Computed values

Q: What does r2SCAN+rVV10 give for tetrakis(dimethylamido)hafnium adsorbed on a full inhibitor layer of butanethiol (bound by BuSH → C4H9S* + ½ H2; 6.1 per nm²), less one molecule per cell, on clean cobalt (0001) surface (slab cell with a surface area of 1.47 nm²)?
A: The shortest H–C distance between the molecule and an inhibitor (H in the molecule, C in the inhibitor) is 2.69 Å, the height of the precursor's Hf relative to the undisturbed layer's topmost non-H atom is 3.0 Å and the Q_Bader(adsorbate) is 0.00 e.

Q: What does r2SCAN+rVV10 give for tetrakis(tert-butoxo)hafnium adsorbed on a full inhibitor layer of aniline (bound by aniline + OH* → C6H6N* + H2O; 4.2 per nm²), less one molecule per cell, on OH-terminated amorphous HfO₂ (6.7 OH nm⁻²) (slab cell with a surface area of 1.19 nm²) (remark: crowded by its periodic images; one patch of a glass that a learned potential made)?
A: The shortest H–C distance between the molecule and an inhibitor (H in the molecule, C in the inhibitor) is 2.44 Å, the height of the precursor's Hf relative to the undisturbed layer's topmost non-H atom is 1.2 Å and the Q_Bader(adsorbate) is -0.01 e.